First-principles data

Within DFT (r2SCAN), a Mo substitutional on Ti (Mo_Ti) in G-phase Ti6Ni16Ge7 (1 in 6) is found to have a DOS near EF (about ±0.4 eV) of 0.686 states/eV per atom. a (1 0 0)-oriented tetragonal Pb4TeSSe2 surface (I4/mmm) (15.4 Å film) was studied in PET-OMat-S (machine-learned potential), where its surface energy σ equals 0.14 J/m². Within PET-OMat-S (machine-learned potential), monoclinic PdNiSi2 (P21) is found to have a formation energy from the elements of -0.34 eV atom⁻¹. Within LAK, a neutral vacancy on the Pb sublattice (V_Pb) in trigonal Pb2SnSe3 (P-3m1) (24-atom cell, from the pure elements) (remark: doubtful: it includes the strain energy of another functional's geometry) is found to have an E_f of 1.05 eV. A free-standing 2D crystal of BaBi2O4 was studied in rSCAN, where its ionisation energy equals 5.10 eV. monoclinic Hf2Ti3NbN6 (C2/m) was studied in DFT (LDA), where its DOS near EF (about ±0.4 eV) equals 0.416 states/eV per atom. Within PBE+D3(BJ), trigonal Al2AsP (P3m1) is found to have a computed widest gap in the density of states around EF of 1.795 eV and a computed energy of the lowest unoccupied state relative to the highest occupied state of 1.795 eV. Within revPBE+D3(BJ), neutral H at an interstitial site (H_i) in rutile tin(IV) oxide (under +3% of biaxial strain in the (001) plane, 24-atom cell, O-rich) (remark: doubtful: it includes the strain energy of another functional's geometry) is found to have an E_f of 0.55 eV. A neutral vacancy on the O sublattice (V_O) (next to 2 Zr) in tetragonal hafnium zirconate (HfZrO4) (P-4m2) (24-atom cell, from the pure elements) was studied in r2SCAN+rVV10 (remark: doubtful: it includes the strain energy of another functional's geometry), where its E_f equals 6.60 eV. Within DFT (LDA), FeTeSe (Pmn21) is found to have a cell volume per atom of 18.1 A^3/atom. orthorhombic Lu2ScTaO7 (Ama2) was studied in DFT (r2SCAN) (remark: doubtful: it includes the strain energy of another functional's geometry), where its mixing enthalpy with respect to C2221 Lu3TaO7 and C2221 Sc3TaO7 equals -13.54 meV atom⁻¹. Within HSE06@PBE, a (0 0 1)-oriented monoclinic GeSiO4 surface (P21) (14.1 Å film) is found to have an ionisation energy of 9.44 eV. The (110) surface of Sc2InN3 (I4/mmm) (6.9 Å film) was studied in PET-OMat-S (machine-learned potential), where its surface energy σ equals 0.94 J/m². a (0 1 0)-oriented orthorhombic Ga3Sb2P surface (Imm2) (6.2 Å film) was studied in PET-OMat-S (machine-learned potential), where its surface energy σ equals 0.48 J/m². Measurements on bulk CdSiAs2 (chalcopyrite, I-42d) find a band gap of 1.55 eV (298 K, direct). Within DFT-PBE, the (110) surface of chalcopyrite CdSiAs2 (I-42d) (6.3 Å film) is found to have a computed bandgap energy of 0.47 eV. Within PET-OMat-S (machine-learned potential), rhombohedral Mg6Sb3As (R-3m) is found to have a C44 of 19.14 GPa and a highest zone-center phonon frequency of the computed cell of 301.6 cm⁻¹. Within DFT-PBEsol, monoclinic KLiNb2O6 (C2) is found to have a calculated density of 3.954 g cm⁻³, a mean nearest-neighbour distance of 2.023 Å, an a of 5.248 Å, a unit-cell edge length c of 5.480 Å, a conventional unit-cell parameter β of 91.35 ° and a mean nearest-neighbour (NN) distance of niobium for a coordination number of 6 of 1.989 Å. A free-standing 2D crystal of SnPbSSe was studied in DFT-PBEsol, where its electron affinity (EA) equals 3.17 eV. The (11-20) surface of SnSi3 (R3m) (8.1 Å film, hydrogen-capped) was studied in PET-OMat-S (machine-learned potential), where its E_surf with the bulk solid and H2 molecules as reference states equals 0.032 J/m². A neutral vacancy on the Ta sublattice (V_Ta) in trigonal HfTaNbC3 (P3m1) (24-atom cell, from the pure elements) was studied in rev-vdW-DF2 (remark: doubtful: it includes the strain energy of another functional's geometry), where its E_f equals 6.00 eV. MoGeSi (I4mm) was studied in DFT-PBEsol, where its DOS near EF (about ±0.4 eV) equals 0.181 states/eV per atom. Within DFT (r2SCAN), trigonal In4PAs2Sb (P3m1) is found to have an a of 4.351 Å and a unit-cell edge length c of 14.35 Å. Within DFT-PBEsol, orthorhombic Rb4PCl (Pmn21) is found to have an incompressibility of 9 GPa. Within DFT (LDA), an Ag substitutional on Li (Ag_Li) in cubic LiPdAl2 (Fm-3m) (1 in 8) (remark: doubtful) is found to have a ΔE_sub of 0.97 eV. Within revPBE+D3(BJ), trigonal Ga6PN5 (P31m) (remark: doubtful: it includes the strain energy of another functional's geometry) is found to have a formation energy from the elements of -0.41 eV atom⁻¹. The (11-20) surface of NaYS2 (R-3m) (6.0 Å film) was studied in DFT (r2SCAN), where its ionisation energy equals 4.70 eV. A P substitutional on S (P_S) (next to 1 Nb and 2 W) in a sheet of NbWS4 (6.25% P) was studied in DFT-PBE (remark: doubtful), where its workfunction equals 5.82 eV. Within DFT-PBEsol, a (110)-oriented film of PdAsSe (about 9 Å thick, with Te for the outermost Se) is found to have a mean nearest-neighbour distance of 2.466 Å, a distance between the outermost atomic planes of 8.797 Å and a substituent–host nearest-neighbor distance in the film of 2.645 Å. Within HSE06@PBE, a (1 0 0)-oriented tetragonal Cd2MgSe3 surface (I-4m2) (6.4 Å film) is found to have a computed minimum direct band gap of 2.599 eV. A H substitutional on O (H_O) (next to 2 Ca and 2 Hf) in orthorhombic CaHf2O5 (Cmcm) (1 in 20) was studied in MACE-MPA-0 (machine-learned potential), where its ΔE_sub equals 5.20 eV. In experiments on Mg0.5Zn0.5O (alloy), the band gap is 4.5 eV (film, metastable solid solution). Cl substituting for O in MgZnO2 (R-3m) (1 in 14) was studied in DFT (LDA), where its computed widest gap in the density of states around EF equals 2.082 eV and its computed energy of the lowest unoccupied state relative to the highest occupied state equals 0.000 eV. Measurements on Na3P (P63/mmc) find a = 4.99, c = 8.814 Å (Na3As type) and a density of 1.74 g/cm³ (hexagonal, calculated density). Within DFT-PBE, hexagonal trisodium phosphide is found to have an a of 4.969 Å, a unit-cell edge length c of 8.844 Å, a calculated density of 1.755 g cm⁻³, a mean nearest-neighbour distance of 2.891 Å and a separation of the closest pair of atoms of 2.869 Å.